ωB97M-V/C-PCM//B3LYP-D4 predicts that the aqueous cleavage of the Al-O bond of Al(OH)2(H2O)-OAl(OH)2(H2O) (a cluster model of Al2O3) by oxalic acid (3 further explicit waters, etchant at 1 mol/L, a path on which the metal first binds the new group) (remark: this method missed its lab check; the change with temperature is unreliable; the metal has fewer neighbors than in many solids, so may react far more easily than its film; the metal may hold too few waters; ωB97M-V's barriers on metals are below measured ones; forms with a further bridge, which can be much lower, were left out) has a log10 of the pseudo-first-order Eyring rate constant per bond in s⁻¹ at 80 °C and 1 mol/L etchant of 0.0.
r²SCAN+rVV10 predicts that a free-standing (100) film of 6 cation layers cut from polar orthorhombic (Pca21) HfO2 (polar axis c, 1×2 cell, bare) (remark: this method missed its lab check) has a Δd_1,2/d_bulk (cation layers counted from the surface, average of both surfaces) of 1.3 %, a Δd_2,3/d_bulk (cation layers counted from the surface, average of both surfaces) of 0.9 % and a Δd_3,4/d_bulk (cation layers counted from the surface, average of both surfaces) of 0.6 %.
one-shot HSE06 on r²SCAN+rVV10 orbitals and geometries predicts that a freestanding MgO thin film with (100) surfaces and 8 cation layers derived from the Fm-3m rocksalt structure (clean film held at +2% biaxial lattice strain) (remark: this method missed its lab check; the k-mesh can miss a band edge) has an IP (bulk VBM, average of both sides) of 6.22 eV.
binary-encounter-Bethe (BEB) theory on Hartree-Fock orbitals with an ωB97M-V threshold predicts that gaseous SiH3(iBu) (name: isobutylsilane) (remark: not checked against measurements) has a total ionization cross section at an incident electron energy of 12 eV of 0.178 Å², a total ionization cross section at an incident electron energy of 15 eV of 1.48 Å², a total ionization cross section at an incident electron energy of 20 eV of 4.90 Å², a total ionization cross section at an incident electron energy of 30 eV of 10.0 Å², a total ionization cross section at an incident electron energy of 50 eV of 14.1 Å² and a total ionization cross section at an incident electron energy of 70 eV of 14.8 Å².
HSE06 predicts that arsenic on the gallium site in cubic GaAs (charge +1, spin 1/2, about Td symmetry, nucleus: As with 3 Ga at 2.47 to 2.48 Å and 1 As at 2.54 Å, with the most spin, mean of 4 alike) has a CQ(⁷⁵As) of 130 MHz, a quadrupole asymmetry parameter of 0.00, a ∫(ρ↑ − ρ↓) dV over the atom's Voronoi cell of 0.165 electrons, an atomic s spin population ρs (PAW sphere) of 0.008 electrons and a net p-electron spin within the atom's projector augmented-wave sphere of 0.083 electrons.
r²SCAN+rVV10 gives the reaction O-Hf(NEtMe)3* + H2O2 → O-Hf(NEtMe)2(OOH)* + HNEtMe (co-reactant's ligand exchange; following O-H* + Hf(NEtMe)4 → O-Hf(NEtMe)3* + HNEtMe; the grafted Hf is bonded to one O and one OH of the surface) on alpha-cristobalite SiO2 (101) surface, single silanol coverage 4.9 /nm² (surface supercell of 1.63 nm²) a νi(TS), lower bound of 317 cm^-1.
r²SCAN + T-matrix and Boltzmann transport predicts that iron substituting for aluminum in B3 AlAs (charge state -1, 4 unpaired electrons, free-carrier scattering neglected, defect concentration 1 × 10²⁰ cm⁻³) (remark: this method missed its lab check on dopants that give free carriers; the defect's scattering is probably a little low; leaves out scattering by the defect's spin or reorientation) has a lattice thermal conductivity (LTC) at T = 200 K of 67.3 W/mK, a lattice thermal conductivity (LTC) at T = 400 K of 37.3 W/mK and a lattice thermal conductivity (LTC) at T = 600 K of 26.0 W/mK.
LDA gives (Y,Nb)-codoped HfO2 in the non-polar Pbcn phase, with Y on 3.12% and Nb on 3.12% of cation sites (zero external stress, random alloy modelled by one Hf30YNbO64 SQS) (remark: not checked against measurements) a computed Eg (counting any defect levels) of 3.73 eV.
harmonic transition-state theory on r²SCAN+rVV10//rev-vdW-DF2 gives the reaction AlClF2* → AlF2* + Cl* on Al-terminated RuAl(100) (remark: the same calculation in rev-vdW-DF2 missed its lab check on barriers) a base-10 logarithm of the forward reaction rate constant in s⁻¹ at 200 °C of -0.3, a base-10 logarithm of the forward reaction rate constant in s⁻¹ at 300 °C of 2.0, a base-10 logarithm of the forward reaction rate constant in s⁻¹ at 400 °C of 3.7, a log10 of the reverse rate constant in s⁻¹ at 300 °C, per site at unit coverages of 9.6 and a log10 of the reactive sticking probability at 300 °C of 0.0.
rev-vdW-DF2//r²SCAN+rVV10 gives the reaction H* + H* → H2(g) (recombinative desorption) with one atom from each of two neighbouring top atoms that aren't dimerised (SiH-H and SiH-H) on hydrogen-passivated silicon (001) 2×1 surface at −1.5% strain parallel to the surface (surface supercell of 2.29 nm²) (remark: not checked against measurements) a reaction energy with products at infinite separation of 0.13 eV, a surface reaction energy excluding product desorption of 0.09 eV and an energy of desorption of the gaseous product of 0.04 eV.
PW6B95-D3(BJ)//ωB97X-D3(BJ) gives the gas-phase MoO2Br2···Si(OOH)(OSiH3)3 prereaction complex leading to MoO(OOSi(OSiH3)3)(OH)Br2 (singlet; second reactant: a molecular model of a hydroperoxide; surface modeled: silica) (remark: not checked against measurements) a ΔH(298 K) relative to separated reactants of -51.5 kJ/mol.
LC-ωPBE-D3(BJ)/SMD//B3LYP-D4 predicts that Ge–O bond cleavage in GeCl3-OGeH3 (a cluster model of GeO2) by HF in aqueous solution (3 additional explicit H₂O, etchant at 1 mol L⁻¹, associative reaction path) (remark: this method missed its lab check) has a free energy of activation ΔG_act (25 °C, max. rise from reactants or any prior minimum) of 47.9 kJ/mol and a log10 of the pseudo-first-order Eyring rate constant per bond in s⁻¹ at 25 °C and 1 mol/L etchant of 4.4.
PBE0-D3(BJ)//ωB97X-D3(BJ) gives the gas-phase ion-pair formation e⁻ + Nb(NtBu)H2 → Nb(NtBu)H⁺ + H⁻ + e⁻ (remark: not checked against measurements) a thermochemical onset at 0 K of 8.83 eV.
a collision-limit estimate on r²SCAN-D4//PBE0-D3(BJ) predicts that the gas-phase reaction [ZnHMe]2 → 2 ZnHMe (remark: not checked against measurements) has an upper bound on log10(k∞/s⁻¹) at 200 °C of 11.6 and an upper bound on log10(k∞/s⁻¹) at 300 °C of 12.5.
HSE06 gives an N dangling bond (backed by two Si) near the interface of Si3N4 on Si(001) (3.0 Å into the amorphous Si3N4 from interface 1, total charge 0, reaction: N• + H2 → N-H + H) (remark: one path at one site in one model; the released atom ends up bonded, not free; an end point may not be fully relaxed; not checked against measurements) a reaction energy referenced to isolated reactants, with the products fully separated of -0.17 eV.
r²SCAN predicts that Si on Hf's site in a stack of amorphous HfO2 and amorphous SiO2 between TiN(001) electrodes with 1.7 more O per nm² (3.4 Å from the electrode's outer plane at interface 1 (with the amorphous HfO2), in the amorphous HfO2, at a site bonded to 1 N + 6 O, 8.6×10¹³ per cm²) (remark: one site in one model; not checked against measurements) has an energy of formation with respect to silicon and hexagonal close-packed hafnium, evaluated at the electrode Fermi level of 3.17 eV.